First-principles data

hydroxylated m-HfO2(-111) with terminal and bridging OH coverages of 2.3 and 2.3 nm⁻², F atom (bonded to Hf of the surface) of reacted ClF3 (split into ClF2 (on Hf) and F (on Hf)), 0.76 nm⁻² coverage by PBEsol ΔSCF on r2SCAN+rVV10 geometries (remark: not checked against measurements; other products may be lower) => F 1s CLS relative to gas-phase ClF3 (F bonded to Cl, averaged over 3 atoms) -4.16 eV
bromellite (beryllium oxide), F–B defect pair (FO–BBe), charge -2, atom: F with 3 Be at 1.54 to 1.73 Å, part of the defect by HSE06 ΔSCF on r2SCAN geometries (remark: such values missed their lab check, which had only other elements) => F 1s XPS chemical shift vs. F on the O site (q = +1) -3.40 eV
bare Co(0001) slab, F atom (bonded to W, and to 2 Co of the surface) of intact adsorbed WF6, 1.19 nm⁻² coverage by RPBE ΔSCF on r2SCAN+rVV10 geometries (remark: not checked against measurements; partly dissociated, with a bond stretched by over 18%) => F 1s BE shift (after adding the work function of the surface without adsorbates, reference: F attached to W in WF6 vapor) -4.72 eV
bare Mo(110) slab, F atom (in C2H6FSi; bonded to Si, and to Mo of the surface) of reacted SiMe3F (split into C2H6FSi (on Mo) and CH3 (on Mo)), 0.89 nm⁻² coverage by r2SCAN ΔSCF on r2SCAN+rVV10 geometries (remark: not checked against measurements; other products may be lower) => core-level F 1s binding-energy shift (relative to F bonded to Si in gaseous SiMe3F, after adding the adsorbate-free surface's work function) -1.68 eV, initial-state part of the F 1s shift (relative to F bonded to Si in gaseous SiMe3F, after adding the adsorbate-free surface's work function) 1.62 eV, final-state (screening) part of the F 1s shift (relative to F bonded to Si in gaseous SiMe3F, after adding the adsorbate-free surface's work function) -3.30 eV
Si0.5Ge0.5(100) with every Si–Ge dimer saturated by OH (on Si) and H (on Ge), adjacent dimers in a row oppositely oriented, F atom (bonded to Cl; accepting an H bond from O; one of 3 alike) of intact adsorbed ClF3, 0.82 nm⁻² coverage by HSE06 ΔSCF on r2SCAN+rVV10 geometries (remark: not checked against measurements; one random arrangement of the alloy; at best metastable, as a reacted form is lower; less sure, as electrons probably drifted into a level that the hole pulls down) => F 1s CLS relative to gas-phase ClF3 (F bonded to Cl, averaged over 3 atoms) -4.90 eV
pristine GaN(10-10), F atom (in F5W; bonded to W; F-W 1.83 Å; one of 3 alike) of the adsorbed product of the step WF6 → WF5* + F*, 1.01 nm⁻² coverage by PBEsol ΔSCF on r2SCAN+rVV10 geometries (remark: not checked against measurements; the product may have lower forms; less sure, as electrons probably drifted into a level that the hole pulls down) => EB(F 1s) − EB(F 1s, F bonded to W in WF6 gas) -2.87 eV
α-quartz GeO2 (P3121), F on O's site next to a vacancy of O, charge -1, atom: F with 2 Ge at 2.05 to 2.07 Å and 2 O at 2.65 to 2.66 Å, part of the defect by PBEsol ΔSCF on r2SCAN geometries (remark: such values missed their lab check, which had only other elements) => F 1s XPS chemical shift vs. F on the O site (q = +1) -4.21 eV
pristine β-Si3N4(0001), F atom (in BF2; bonded to B) of reacted BF3 (split into BF2 (on N and Si) and F (on Si)), 0.67 nm⁻² coverage by PBEsol ΔSCF on r2SCAN+rVV10 geometries (remark: not checked against measurements; the surface is metastable, as it has a lower form; other products may be lower) => EB(F 1s) − EB(F 1s, F bonded to B in BF3 gas) -1.07 eV
bare bixbyite In2O3(111), F atom (bonded to 2 In of the surface; F-surface In 2.21 to 2.30 Å) of reacted NF3 (split into NO (with O from the slab, on O) and 3 × F (on In)), coverage 0.56 per nm² by PBEsol ΔSCF on r2SCAN+rVV10 geometries (remark: not checked against measurements; other products may be lower) => EB(F 1s) − EB(F 1s, F bonded to N in NF3 gas) -5.19 eV